Computed values

- Al, thin (0001)-oriented layer, thickness ~14 Å, Ag replacing the outermost Al atoms: HSE06 theoretical band gap 0.0 eV
- In3P2As(010) [Cc, #9], 6.3-Å-thick slab: PBEsol theoretical band gap 0.5 eV
- Zr5RuCo4(110) [P4/mmm, #123], 9.0-Å-thick slab: HSE06 theoretical band gap 0.0 eV
- CaPt2AlSi(100) [P4/nmm, #129], 12.4-Å-thick slab: optB88-vdW theoretical band gap 0.0 eV